DFT results

crystal  space group  case  functional  remark  result
GaN  -  In on the Ga site next to Mn on the Ga site, charge +1, spin 3/2, about C1 symmetry, nucleus: Mn with 4 N at 1.86 to 1.93 Å, part of the defect and with the most spin  DD-PBE0 on HSE06 geometries  transition-metal guests' couplings missed their lab check; the orbital term is left out, and may be large  isotropic ⁵⁵Mn HFC a_iso -85.6 MHz; A_aniso(⁵⁵Mn) (A∥ = A_iso + 2A_aniso) -23.7 MHz
amorphous SiO2 with a surface OH density of 4.1 nm⁻²  -  band of the rock of CH3 bonded to C (mixed with the C-C stretch of CH2 bonded to C and Si; wag of CH2 bonded to C and Si; one mode per cell) at the reacting site after the step O-H* + O-Si(nPr)Cl2* → (O)2Si(nPr)Cl* + HCl (earlier: Si(nPr)Cl3 binds at O-H and loses Cl as HCl), cell area 1.5 nm²  rev-vdW-DF2  such values missed their lab check in r2SCAN+rVV10; one small patch, and a learned potential made the glass; the product may have lower forms  harmonic normal-mode frequency 1054 cm^-1
Ge on Ga's site with added H near the interface of Si3N4 on the polar faces of GaN  -  3.2 Å into the GaN from interface 1, the Ga face, (0001), of GaN against Si3N4  HSE06  one site in one model; the passivant doesn't stay bonded at the defect; its depth differs with its charge  net magnetic moment (spin only) in charge state +1 1 Bohr magnetons; max. Hirshfeld spin per atom (Ga, q = +1) 0.38 Bohr magnetons
silicon dangling bond with C_2O back-bonds near the interface of a SiO2 layer on 3C-SiC(001)  -  0.8 Å into the 3C-SiC from interface 1, total charge +1, reaction: Si-H + H on an anion → bare Si + H2  r2SCAN  one path at one site in one model; a higher saddle may be missing; only H's modes are counted; the same calculation in HSE06 missed its lab check  ZPE correction to the forward barrier (H) -0.130 eV; ZPE(TS) − ZPE(initial state), D isotope -0.092 eV; ZPE correction to the reverse activation energy (H) 0.087 eV; ΔE_ZPE,rev (D) 0.062 eV; change in reaction energy due to zero-point energy, for hydrogen -0.217 eV; zero-point vibrational energy (ZPVE) correction to the energy of reaction, deuterium case -0.154 eV
(111)-oriented TiN with O on every N site of the next growth layer and H attached to one of every three such O atoms  -  Si atom (in Cl5Si2; bonded to 2 Cl and Si, and to O of the surface) of the adsorbed product of the step O-H* + Si2Cl6 → O-Si(SiCl3)Cl2* + HCl (SiCl3 = trichlorosilyl), adsorbed at an areal density of 1.08/nm²  r2SCAN ΔSCF on r2SCAN+rVV10 geometries  its lab check passed, but had no case like this; an idealized termination; the product may have lower forms  Si 2p3/2 BE (vs. EF, one-point calibration to experiment) 103.02 eV
pristine Cu(110)  -  ordered monolayer of the phosphonic acid C4H11O3P (R-PO(OH)2 → RPO3H* + ½ H2, R = butyl)  rev-vdW-DF2  not checked against measurements; a thicker slab binds a little more weakly; a small difference, which magnifies errors  reaction energy per additional molecule as coverage goes from 3.19 to 3.72 nm⁻² (negative if favourable) -2.7 eV; reaction energy per additional molecule as coverage goes from 3.72 to 4.46 nm⁻² (negative if favourable) -2.3 eV
additional Cl atom in a-Ir45Ta55  -  in one cell, at the highest saddle of the easiest endless path, with nearby atoms Ta 2.35, Ir 2.38, Ta 2.38, Ta 2.39, Ir 2.50, Ta 2.91 Å away, without zero-point energy  r2SCAN  not checked against measurements; a most stable site has a host atom moved to another place, and a lower one may have been missed; for H in metallic glasses such barriers are mostly above the measured ones; a learned potential made the glass  energy barrier to diffusion E_diff 2.05 eV
ordered Hf0.5Zr0.5O2  Pc  Sb on the Hf site, spin state with total moment 1 μB for defect charge -4 and 0 μB for defect charge -5  r2SCAN  one charge is never the lowest (negative U); the same atoms are lower as another defect; an unsure charge correction; such energies were too low in their lab check  vertical absorption energy for exciting an electron from the defect at charge -5 to the conduction band 1.53 eV
AlCl3 adsorbed on Al-terminated RuAl(100) precovered with 16.7 O per nm²  -  1.07 nm² cell  r2SCAN+rVV10//rev-vdW-DF2  the same calculation in rev-vdW-DF2 missed its lab check on clean surfaces; the surface itself rearranges; the layer rearranges into a lower form than its reference; it may split as it lands; the layer has a lower arrangement that the search missed  adsorption energy ΔE_ads (exothermic negative) -3.42 eV
bare CoSi2(111), ending in a Si-Co-Si trilayer  -  ordered monolayer of the phosphonic acid C12H27O3P (R-PO(OH)2 → RPO3H* + ½ H2, R = dodecyl)  optB88-vdW on rev-vdW-DF2 geometries  not checked against measurements; a small difference, which magnifies errors; at one density or more, a proton has passed between the heads, so the equation gives their average form; at one density or more, includes a rearrangement of the surface  reaction energy per additional molecule as coverage goes from 3.28 to 4.10 nm⁻² (negative if favourable) -3.2 eV
amorphous indium-gallium oxide (1:5 In:Ga)  -  O atom (bonded to 3 Ga; 2.96 Å from the defect) at an O vacancy holding one H (charge -1; as H on metal; the missing O was bonded to 1 In and 2 Ga; nearest metals Ga at 1.7 Å, In at 1.9 Å, Ga at 2.1 Å, Ga at 3.1 Å and Ga at 3.6 Å)  LAK on r2SCAN geometries  such values missed their lab check; a learned potential made the glass; metals trap two of the electrons, and in HSE06 such forms are almost never as stable as charge +1  nuclear quadrupole coupling constant C_Q of ¹⁷O 4.52 MHz
amorphous In-Zn oxide (In:Zn = 1:1)  -  O atom (bonded to 4 In; 3.27 Å from the defect) at interstitial H (charge -1; as H on metal; nearest metals Zn at 1.6 Å, Zn at 1.6 Å, In at 2.9 Å, In at 2.9 Å and In at 3.2 Å)  LAK on r2SCAN geometries  such values missed their lab check; a learned potential made the glass; usually not the lowest form at this charge; includes a lasting rearrangement of the glass  nuclear quadrupole coupling constant C_Q of ¹⁷O -1.86 MHz